Simulation summary

- Sc₃Pd₂Al₃Si in P-62m, No. 189: DFT (PBEsol) elastic tensor component C33 146.6 GPa, elastic tensor component C44 68.65 GPa, VRH Poisson's ratio 0.273, aggregate compressional wave velocity VP 6.220 km s⁻¹, polycrystalline shear wave velocity 3.478 km s⁻¹, Debye temperature (elastic) 446.4 K
- V5Cr4Zn in P4/mmm: DFT (PBEsol) elastic tensor component C33 318.6 GPa, elastic tensor component C44 7.45 GPa, VRH Poisson's ratio 0.426
- Ti₄ZnGe₇ in I-4m2, No. 119: DFT (PBEsol) elastic tensor component C33 197.3 GPa, elastic tensor component C44 86.81 GPa, VRH Poisson's ratio 0.213
- SrYGa₄ in I-4m2, No. 119: DFT (PBEsol) elastic tensor component C33 148.8 GPa, elastic tensor component C44 45.47 GPa, VRH Poisson's ratio 0.244, aggregate compressional wave velocity VP 4.546 km s⁻¹, polycrystalline shear wave velocity 2.646 km s⁻¹, Debye temperature (elastic) 311.2 K
- Ti₅Fe₄Rh in P4/mmm, No. 123: DFT (PBEsol) elastic tensor component C33 328.3 GPa, elastic tensor component C44 70.59 GPa, VRH Poisson's ratio 0.325, aggregate compressional wave velocity VP 6.568 km s⁻¹, polycrystalline shear wave velocity 3.342 km s⁻¹, Debye temperature (elastic) 476.5 K
- LaCuAuGe₂ in I-4m2, No. 119: DFT (PBEsol) elastic tensor component C33 172.8 GPa, elastic tensor component C44 35.65 GPa, VRH Poisson's ratio 0.325, aggregate compressional wave velocity VP 4.130 km s⁻¹, polycrystalline shear wave velocity 2.102 km s⁻¹, Debye temperature (elastic) 262.8 K
- Sr₂RhPtN in P4/mmm, No. 123: DFT (PBEsol) elastic tensor component C33 354.6 GPa, elastic tensor component C44 24.05 GPa, VRH Poisson's ratio 0.298
- Hf₃Au₂CuAl₃ in P-62m, No. 189: DFT (PBEsol) elastic tensor component C33 193.1 GPa, elastic tensor component C44 102.6 GPa, VRH Poisson's ratio 0.295, aggregate compressional wave velocity VP 4.595 km s⁻¹, polycrystalline shear wave velocity 2.475 km s⁻¹, Debye temperature (elastic) 318.3 K
- Hf₃Zr₂CN₄ in I4mm, No. 107: DFT (PBEsol) elastic tensor component C33 583.5 GPa, elastic tensor component C44 138.4 GPa, VRH Poisson's ratio 0.237, aggregate compressional wave velocity VP 6.710 km s⁻¹, polycrystalline shear wave velocity 3.937 km s⁻¹, Debye temperature (elastic) 571.6 K
- Y₅Cu₄Ga in P4/mmm, No. 123: DFT (PBEsol) elastic tensor component C33 117.5 GPa, elastic tensor component C44 41.62 GPa, VRH Poisson's ratio 0.288, aggregate compressional wave velocity VP 4.516 km s⁻¹, polycrystalline shear wave velocity 2.463 km s⁻¹, Debye temperature (elastic) 299.1 K
- BaCu₂GaS₄ in I-42m, No. 121: DFT (PBEsol) elastic tensor component C33 66.39 GPa, elastic tensor component C44 22.04 GPa, VRH Poisson's ratio 0.344, aggregate compressional wave velocity VP 4.545 km s⁻¹, polycrystalline shear wave velocity 2.216 km s⁻¹, Debye temperature (elastic) 271.5 K
- V₄AgGaC₂ in P-6m2, No. 187: DFT (PBEsol) elastic tensor component C33 315.3 GPa, elastic tensor component C44 81.43 GPa, VRH Poisson's ratio 0.262, aggregate compressional wave velocity VP 6.749 km s⁻¹, polycrystalline shear wave velocity 3.832 km s⁻¹, Debye temperature (elastic) 555.7 K
- V2ZnN in P63/mmc: DFT (PBEsol) elastic tensor component C33 299.6 GPa, elastic tensor component C44 112.4 GPa, VRH Poisson's ratio 0.238, aggregate compressional wave velocity VP 7.163 km s⁻¹, polycrystalline shear wave velocity 4.202 km s⁻¹, Debye temperature (elastic) 617.3 K
- Rh2In3 in P-3m1: DFT (PBEsol) elastic tensor component C33 248.7 GPa, elastic tensor component C44 39.10 GPa, VRH Poisson's ratio 0.337, aggregate compressional wave velocity VP 4.502 km s⁻¹, polycrystalline shear wave velocity 2.231 km s⁻¹, Debye temperature (elastic) 280.1 K
- BaAu₂InSn in I-4m2, No. 119: DFT (PBEsol) elastic tensor component C33 87.99 GPa, elastic tensor component C44 31.01 GPa, VRH Poisson's ratio 0.345, aggregate compressional wave velocity VP 3.136 km s⁻¹, polycrystalline shear wave velocity 1.527 km s⁻¹, Debye temperature (elastic) 173.5 K
- La₃BiS₂ in P-3m1, No. 164: DFT (PBEsol) elastic tensor component C33 102.7 GPa, elastic tensor component C44 60.30 GPa, VRH Poisson's ratio 0.283, aggregate compressional wave velocity VP 4.249 km s⁻¹, polycrystalline shear wave velocity 2.337 km s⁻¹, Debye temperature (elastic) 256.2 K